Simulation summary

Within transition-state theory on optB88-vdW//r2SCAN+rVV10, bis(ethylbenzene)molybdenum adsorbed on a full inhibitor layer of aniline (bound by aniline + OH* → C6H6N* + H2O; 4.5 per nm²), less one molecule per cell, on non-crystalline Al<sub>2</sub>O<sub>3</sub> with 7.2 surface OH groups per square nanometer (in-plane cell area 1.11 nm²) (remark: not checked against measurements; one patch of a glass that a learned potential made; the slab has a lower form; with estimated vibrations) is found to have an Arrhenius activation energy for molecular desorption (250 °C) of 1.05 eV, a log10 of the first-order rate constant for molecular desorption in s⁻¹ at 150 °C of 5.9, a log10 of the first-order rate constant for molecular desorption in s⁻¹ at 250 °C of 8.3 and a log10 of the first-order rate constant for molecular desorption in s⁻¹ at 350 °C of 9.9.

Bis(ethylcyclopentadienyl)ruthenium adsorbed on a full inhibitor layer of iodoethane (bound by EtI → C2H4* + I* + ½ H2; 2.5 per nm²) on clean (0001) facet of Ru (in-plane cell area 1.57 nm²) was studied in transition-state theory on optB88-vdW//r2SCAN+rVV10 (remark: not checked against measurements; with estimated vibrations), where its Arrhenius activation energy for molecular desorption (250 °C) equals 0.94 eV, its log10 of the first-order rate constant for molecular desorption in s⁻¹ at 150 °C equals 7.0, its log10 of the first-order rate constant for molecular desorption in s⁻¹ at 250 °C equals 9.2 and its log10 of the first-order rate constant for molecular desorption in s⁻¹ at 350 °C equals 10.6.